formula  space group  theory  remark  result  observed
NbPS  Immm  r2SCAN meta-GGA  -  shear modulus 84.2 GPa; modulus of elasticity in tension 213 GPa; Poisson's ratio 0.26; ρ 5.28 g/cm3; bulk modulus 147 GPa; universal anisotropy index (5G_V/G_R + K_V/K_R − 6) 0.44  density 5.29 g/cm³ (powder)
PuNaRb₂O₄  P2/m  HSE06 hybrid DFT  -  calculated smallest direct band-gap energy E_g,dir 3.08 eV  -
CuPt₂Ti  Pmmn  r2SCAN meta-GGA  -  electric field gradient (EFG) V_zz at titanium nuclei 1.84 ×10²¹ V/m²; Ti quadrupolar asymmetry parameter η_Q 0.45; Ti quadrupolar coupling magnitude 11.0 MHz; Ti NQR frequency ν_NQR (highest line) 2.31 MHz; electric field gradient (EFG) V_zz at copper nuclei 3.15 ×10²¹ V/m²; Cu quadrupolar asymmetry parameter η_Q 0.06  -
BiCr₃B₄O₁₂  R32  r²SCAN+U shifted to the HSE06 gap  -  direct absorption edge (α = 1 μm⁻¹) 4.63 eV; calculated absorption onset energy minus bandgap 0.31 eV; direct absorption edge (α = 10 μm⁻¹) 4.83 eV; direct absorption coefficient at 589 nm 0.00 per μm; photovoltaic efficiency limit of a 0.5 μm film from direct optical transitions 0.0 %  -
K6AlBi3  P21/m  r²SCAN+rVV10  -  Bader partial charge averaged over K sites 0.73 e; Bader partial charge averaged over Al sites 1.21 e; Bader partial charge averaged over Bi sites -1.86 e  -
AlLa₂Si  Pmc2₁  r2SCAN meta-GGA  -  ρλ along the worst axis 91.4 ×10⁻¹⁶ Ω m²  -
Fe₃NaO₅  Pnnm  r²SCAN+U  -  minimum iron–oxygen bond distance d_min 1.84 Å; minimum sodium–oxygen bond distance d_min 2.41 Å  -
Rb2PrNpO6  Fm-3m  r²SCAN shifted to the HSE06 gap  4f levels left out  long-wavelength index of refraction 2.01; ε_inf 4.06; real refractive index (589 nm) 2.08; Abbe number (ν_d) 19; direct absorption edge (α = 1 μm⁻¹) 4.01 eV; calculated absorption onset energy minus bandgap 0.84 eV  -
CaYCuSi3  Fmmm  r2SCAN meta-GGA  -  imaginary part of the interband dielectric function at 0.5 eV 12; imaginary part of the interband dielectric function at 0.75 eV 12; imaginary part of the interband dielectric function at 1 eV 18; imaginary part of the interband dielectric function at 1.25 eV 12; imaginary part of the interband dielectric function at 1.5 eV 15; imaginary part of the interband dielectric function at 2 eV 17  -
ZnAgSb  C2/m  r2SCAN meta-GGA  -  Re(ε) at 633 nm 16; optical dielectric constant (imaginary part, 633 nm) 21  -
RbTlS  P3m1  HSE06 hybrid DFT  -  calculated energy band gap 2.2 eV  -
ZnNi₅Mn₄  P4/mmm  r2SCAN meta-GGA  -  formation energy from the elements -0.3 eV/atom  -